DFT results

1. Co native oxide surface model: wurtzite CoO(0001), 5.7 OH/nm², all bridging, reaction MoO2Cl2 → MoO2Cl* + Cl* at a full inhibitor layer of aniline (bound by aniline + OH* → C6H6N* + H2O; 3.6 per nm²), less one molecule per cell,, 10 Pa gas pressure, 1.40 nm² cell: transition-state theory on r²SCAN+rVV10 (remark: not checked against measurements; from a constrained structure, not a true saddle; the constraint may raise the top; with estimated vibrations) Arrhenius activation energy of the reaction from the adsorbed state (400 °C) 0.13 eV, log10 of the prefactor of the reaction from the adsorbed state in s⁻¹ (400 °C) 13.2, log10 of the rate constant of the reaction from the adsorbed state in s⁻¹ (400 °C) 12.3, log10 of the reaction probability per collision (400 °C) 0.0
2. amorphous WO<sub>3</sub> with 4.1 OH/nm² (model of the native oxide on W), reaction MoCl5 → MoCl4* + Cl* at a full inhibitor layer of butylphosphonic acid (bound by BuPO3H2 + OH* → PC4H10O3* + H2O; 1.4 per nm²), 10 Pa gas pressure, 1.46 nm² cell: transition-state theory on rev-vdW-DF2//r²SCAN+rVV10 (remark: not checked against measurements; from a constrained structure, not a true saddle; one patch of a glass that a learned potential made; the top may be a constrained point on the way into the layer; with estimated vibrations) log10 of the rate constant of the reaction from the adsorbed state in s⁻¹ (400 °C) 8.8
3. amorphous HfO<sub>2</sub> (6.7 OH per nm²) after chemisorption of Ru(C<sub>6</sub>H<sub>6</sub>)(chd) as O-Ru(C<sub>6</sub>H<sub>6</sub>)(chd·H)* at O-H* sites, with no ligand released, H2 adsorbed, simulation cell cross-section 1.19 nm²: transition-state theory on optB88-vdW//r²SCAN+rVV10 (remark: not checked against measurements; one patch of a glass that a learned potential made) Arrhenius activation energy of molecular desorption (250 °C) 0.07 eV, log10 of the rate constant of molecular desorption in s⁻¹ (150 °C) 12.0, log10 of the rate constant of molecular desorption in s⁻¹ (250 °C) 12.1, log10 of the rate constant of molecular desorption in s⁻¹ (350 °C) 12.2, log10 of the rate constant of molecular desorption in s⁻¹ (450 °C) 12.3
4. bare tungsten(110), tris(tert-butoxy)(hydroxy)silane adsorbed on a full inhibitor layer of aniline (bound by aniline → C6H6N* + ½ H2; 2.7 per nm²), 10 Pa gas pressure, 1.48 nm² cell: transition-state theory on rev-vdW-DF2//r²SCAN+rVV10 (remark: not checked against measurements; with estimated vibrations) log10 of the equilibrium fractional coverage by the intact molecule, ignoring reactions (250 °C) -7.5